DFT results

Crystal & Symmetry & Case & Theory & Result \\
\hline
TiGeO₄ & I4̄m2 & (100) surface, d_slab = 5.6 Å & PBEsol & ionization energy 6.78 eV \\
MoReS₄ (molybdenum rhenium sulfide) & - & two-dimensional (2D) nanosheet & HSE06 & ionization energy 5.25 eV \\
VNbMo₂O₁₀ (vanadium niobium molybdenum oxide) & P4mm & neutral O interstitial (Oᵢ), 28-atom cell, μi = μi(pure element) & PBEsol & formation energy -0.43 eV \\
Nb3Mo2Ru & Cmmm & (010) surface, 20.2 Å film & HSE06 & density of states within about 0.2 eV of the Fermi level 0.491 states/eV per atom \\
Sn2SbAsSTe4 & C2/m & - & rev-vdW-DF2 & mean distance from Sb to its 6 nearest neighbours 3.084 Å; mean distance from As to its 6 nearest neighbours 2.983 Å \\
intermetallic Pt₃Ag₅ & P4/mmm & - & PBEsol & density of states within about 0.4 eV of the Fermi level 0.730 states/eV per atom \\
ordered ZnSe₀.₅Te₀.₅ & I4̄2d & - & r2SCAN & formation energy -0.70 eV/atom \\
SrMgPdGe₂ (strontium magnesium palladium germanide) & I4̄m2 & (100) surface, d_slab = 4.3 Å & MACE-MPA-0 (machine-learned potential) & surface energy 0.77 J/m2 \\
intermetallic Ca₂Pd₂Ag & Immm & (100) surface, d_slab = 6.7 Å & r2SCAN & mean distance to the nearest neighbour 2.757 Å; distance between the film's outermost nuclei 4.436 Å; shortest distance between two atoms 2.644 Å \\
zinc blende gallium monophosphide & F4̄3m & Co atom occupying a Ga lattice site (Co_Ga), substituted fraction x = 1/27 & r2SCAN+rVV10 & substitution energy 1.64 eV \\
MnAu2Zn & Fm-3m & (110) surface, 6.6 Å film & r2SCAN & work function 4.53 eV \\
ordered Cd₀.₂Hg₀.₈Se₀.₆Te₀.₄ & Imm2 & (100) surface, d_slab = 6.7 Å & r2SCAN & theoretical band gap 0.78 eV \\
Ca₄PBr₅ & C2/m & (010) surface, d_slab = 6.2 Å & HSE06 & theoretical smallest direct gap 1.868 eV \\
Ca₅Ge₃ (calcium germanide) & I4/mcm & Pb atom occupying a Ge lattice site (Pb_Ge) (8-fold site), substituted fraction x = 1/12 & rSCAN & density of states within about 0.4 eV of the Fermi level 0.471 states/eV per atom \\
intermetallic Ni₂CuAl₃ & P4/mmm & - & r2SCAN & volume 12.1 Å³/atom \\
wurtzite indium monobismuthide & - & Sn atom occupying a Bi lattice site (Sn_Bi), substituted fraction x = 1/18 & PBEsol & substitution energy 0.16 eV \\